Simulation summary

When Re (single atom) / free-standing pristine 1L GaS is calculated with rev-vdW-DF2 on r2SCAN+rVV10 geometries (remark: not checked against measurements; may not be converged; the highest hop lies on one face, not in the crossing), the ΔE‡ for passage through the sheet from the most stable site is 4.08 eV. When CHCHCCH/Rh(111) is calculated with RPBE//rev-vdW-DF2 (remark: the same calculation in rev-vdW-DF2 missed its lab check), the E_f (vs. CH4(g), H2(g)) is 5.34 eV. We ran ωB97M-V//ωB97X-D3(BJ) on gaseous PtO (name: platinum monoxide) and found that its O 2p character of the added electron's orbital in the geometry-optimised anion is 48 %, its Pt 5d character of the added electron's orbital in the geometry-optimised anion is 46 %, its added-electron orbital character not attributable to occupied free-atom shells (geometry-optimized anion) is 6 % and its √⟨r²⟩ of the excess-electron orbital at the anion's equilibrium structure is 1.5 angstrom. When the gas-phase dissociative electron attachment e⁻ + MoO(OMe) → MoO⁻ + OCH3 is calculated with CCSD(T)//ωB97X-D3(BJ) (remark: not checked against measurements; some of this molecule's thresholds have a large triples correction; a ground state's spin is unsure), the thermochemical threshold at 0 K is 3.39 eV. We ran HSE06 on F on C's site in 3C-SiC (space group F-43m) (in its lowest form at each charge) (remark: it may have changed its form; a charge isn't stable at this strain; not checked against measurements) and found that its Ev-referenced +3/+2 charge-state transition energy at -2% biaxial strain in the (001) plane, most favourable orientation is 0.936 eV and its Fermi level above EV at which the stable charge state changes between +3 and +2, for the lowest-energy defect orientation at -1% strain under uniaxial stress along [110] is 1.017 eV. We ran transition-state theory on rev-vdW-DF2//r2SCAN+rVV10 on tetrakis(dimethylamido)hafnium adsorbed on a full inhibitor layer of CF3COOH (bound by CF3COOH → C2O2F3* + ½ H2; 6.3 per nm²) on bare ruthenium(0001) (in-plane cell area 1.57 nm², pressure of the gas 10 Pa) (remark: not checked against measurements; the adsorbed precursor is ionized, so this holds only at about one per cell; with estimated vibrations) and found that its log10 θeq of the intact molecule at 250 °C, neglecting reactions is -8.4. We ran optB88-vdW//r2SCAN+rVV10 on the reaction Ru(chd)(CO)3 → Ru(chd)(CO)2* + CO* (Ru(chd)(CO)3 = tricarbonyl(1,3-cyclohexadiene)ruthenium) at a full inhibitor layer of bis(dimethylamino)dimethylsilane (bound by SiMe2(NMe2)2 → SiC4H12N* + C2H6N*; 1.1 per nm²), less one molecule per cell, on clean TiN(100) (1.78 nm² of surface per supercell) (remark: not checked against measurements) and found that its reaction energy with the products still adsorbed, referenced to the separated reactants is -0.46 eV. We ran r2SCAN+rVV10 on a free-standing ZrO2 slab (parent phase: monoclinic P21/c, orientation: (100), cation layers: 6) (ε∥ = -3% (biaxial), no surface passivation) (remark: the same calculation in HSE06 missed its lab check; the k-mesh can miss a band edge) and found that its ionisation energy from the bulk band edge (mean of both faces) is 7.69 eV. When the gas-phase reaction cyclo[CH(CH2CH3)CH2CH2CH2CH2CH2] → cyclo[C(CH2CH3)CH2CH2CH2CH2CH] + H2 is calculated with CCSD(T)//ωB97M-V (remark: the same calculation in ωB97M-V missed its lab check on main-group barriers), the transition-state enthalpy relative to reactants at 298 K, one step is 444.0 kJ/mol. When a vacant oxygen site in ZnGaInO4 (space group No. 10) (cation-ordered structure, lowest-energy configuration for each charge state) is calculated with r2SCAN (remark: not checked against measurements), the min eig(Pij), elastic dipole tensor, q = +2, EF − E_VBM = 0 (positive for expansion) is 1.2 eV, the intermediate principal value of the elastic dipole tensor (positive = expansive) for charge state +2, Fermi level at the VBM is 6.5 eV and the largest eigenvalue of the defect force-dipole tensor at charge +2, with the Fermi level at the valence band edge (positive when the defect expands the lattice) is 13.7 eV. We ran r2SCAN on PBEsol geometries on randomly distributed H interstitials in NiSi2 (space group No. 225) (c = 12.1/100 per lattice site) (remark: many defects may have changed form on relaxing; not fully relaxed) and found that its rough proportion of the projected density of states (PDOS) at the Fermi energy due to nickel is 66 %, its rough proportion of the projected density of states (PDOS) at the Fermi energy due to silicon is 33 % and its rough proportion of the projected density of states (PDOS) at the Fermi energy due to hydrogen is 1 %. We ran rev-vdW-DF2//r2SCAN+rVV10 on the reaction Ga (adatom) + In (top layer) → Ga (top layer) + In (adatom) (an adatom's exchange into the top layer) on bare InN(11-20) (slab model with a 1.40 nm² lateral cell) (remark: not checked against measurements) and found that its forward barrier from an intermediate state is 1.06 eV, its activation energy of the reverse reaction is 2.16 eV and its overall energy barrier (largest rise from any state to a later one) is 1.10 eV. We ran r2SCAN+rVV10 on the reaction N-H* + SnCl4 → N-SnCl3* + HCl on amorphous Si2N2O with 1.7 NH2, 3.4 OH and 3.4 NH per nm² (1.18 nm² cell) (remark: one patch of a glass that a learned potential made; the slab has a lower form) and found that its lower limit of the transition-state imaginary frequency is 952 cm-1 and its zero-point energy of the transition state less that of the separated reactants is -0.03 eV. When the gas-phase dissociative ionization e⁻ + HfCl2(OEt) → HfCl2⁺ + OEt + 2 e⁻ is calculated with PBE0-D3(BJ)//ωB97X-D3(BJ) (remark: not checked against measurements; a structure keeps a stray imaginary mode), the thermochemical threshold at 0 K is 12.58 eV. We ran ωB97M-V//ωB97X-D3(BJ) on the gas-phase dissociative ionization e⁻ + BMe2(NHMe) → BMe(NHMe)⁺ + CH3 + 2 e⁻ (remark: not checked against measurements) and found that its thermochemical threshold at 0 K is 10.19 eV. When antisite phosphorus on the indium sublattice in InP (charge-state-specific ground-state geometry) is calculated with HSE06, the (2+/+) thermodynamic transition level above the valence band edge is 0.99 eV, the pressure coefficient of the (+2/+1) transition level relative to the valence band maximum is 17 meV/GPa and the linear pressure coefficient of E_CBM − ε(+2/+1) is 72 meV/GPa. When the gas-phase dissociative ionization e⁻ + WOCl4(OMe2) → WOCl4 + Me2O⁺ + 2 e⁻ is calculated with ωB97M-V//ωB97X-D3(BJ) (remark: not checked against measurements), the thermochemical threshold at 0 K is 10.49 eV. When an isolated neutral Na–Ir atom pair (most stable electronic state found, E = 0 for the dissociated atoms) is calculated with scalar-relativistic ωB97M-V (remark: not checked against measurements), the E_int at R = 0.25 Å is 8065.9 eV, the E_int at R = 0.3 Å is 5141.3 eV, the E_int at R = 0.35 Å is 3440.1 eV, the E_int at R = 0.4 Å is 2397.1 eV, the E_int at R = 0.45 Å is 1715.9 eV and the E_int at R = 0.5 Å is 1246.1 eV. When ferroelectric orthorhombic (Pca2_1) Hf0.5Zr0.5O2(001) sandwiched between short-circuited Si-terminated CoSi2(001) electrodes (12 cation planes thick, ordered alloy, fluorite-type CoSi2 strained to fit the film, abrupt single-domain model, polarization counted from cubic fluorite, planes counted from the interface that the polarization points away from) is calculated with r2SCAN+rVV10 (remark: not checked against measurements; the electrode is strained by up to 5.1%), the Fermi-level density of states of cation layer 1 is 0.051 per eV per cation, the Fermi-level density of states of cation layer 2 is 0.0059 per eV per cation, the Fermi-level density of states of cation layer 3 is 0.00021 per eV per cation, the Fermi-level density of states of cation layer 4 is 1.3e-05 per eV per cation, the Fermi-level density of states of cation layer 5 is 9e-07 per eV per cation and the Fermi-level density of states of cation layer 6 is 7e-08 per eV per cation. When the gas-phase dissociation CF3CHO⁻ → CF2CHO⁻ + F (parent molecule: trifluoroacetaldehyde) is calculated with ωB97M-V//ωB97X-D3(BJ) (remark: not checked against measurements), the fragmentation energy at 0 K is 3.64 eV. We ran rev-vdW-DF2 on the reaction SiHI2* → SiI2* + H* on Si-terminated Mo3Si(110) and found that its silicon-hydrogen distance in the activated complex (bond being broken) is 1.85 angstrom, its ν‡ (magnitude of the imaginary frequency, fixed slab) is 408 cm-1, its net Bader charge on the adsorbate in the activated complex is -0.43 e and its ΔZPE‡ (forward) is -0.06 eV. We ran r2SCAN+rVV10 on the band of the O-H stretch of hydrogen-bonded OH bonded to Si (one mode per cell) at the reacting site before the step Hf-O-H* + SiH3(NiPr2) → Hf-O-SiH3* + HNiPr2 (earlier: HfCl4 binds at O-H and loses Cl as HCl, then H2O replaces the grafted group's Cl with OH, releasing HCl (three times)) on α-cristobalite SiO2(101) with 4.9 single silanols per nm² (1.6 nm² cell) (remark: not checked against measurements) and found that its IIR per cell (E ⊥ surface) is 250 km/mol. When the reaction HfCp2Me2 → Hf(C5H5)2Me* + Me* (HfCp2Me2 = bis(cyclopentadienyl)dimethylhafnium) on a-TiO2 with an OH site density of 4.1 sites/nm² (1.46 nm² of surface per supercell) is calculated with rev-vdW-DF2//r2SCAN+rVV10 (remark: not checked against measurements; one patch of a glass that a learned potential made), the reaction energy with the products still adsorbed, referenced to the separated reactants is -1.30 eV. When Ag(111) under 3% of biaxial compression is calculated with PBEsol, the workfunction is 4.6 eV.